Simulation summary

Pt$_3$Ni (Cmmm) | r²SCAN | density of states at the Fermi level 0.88 per eV per atom
ZrHf$_2$Na$_2$S$_6$ (C2/m) | r²SCAN | density of states at the Fermi level 0.34 per eV per atom
Al$_3$MgSc$_4$ (P4/mmm) | r²SCAN | density of states at the Fermi level 0.54 per eV per atom
BiInNi$_6$ (P4/mmm) | r²SCAN | density of states at the Fermi level 0.56 per eV per atom